DFT results

Crystal & Symmetry & Case & Method & Remark & Binding energy of the complex ($\mathrm{Ti_{Hf}}$ (q = 0) + $\mathrm{N_{i}}$ (q = -3) -> ($\mathrm{Ti_{Hf}}$-$\mathrm{N_{i}}$) (q = -3), energy cost of separating the pair) [eV] \\
\hline
monoclinic hafnium oxide & P2$_1$/c & N-Ti pair ($\mathrm{N_{i}}$–$\mathrm{Ti_{Hf}}$) & r2SCAN meta-GGA & Ti_Hf–N_i(-3) can rearrange into a lower defect; Ti_Hf–N_i can rearrange into a lower defect; N_i(-3) can rearrange into a lower defect; the host may rearrange around N_i(-3); N_i can rearrange into a lower defect & 0.66 \\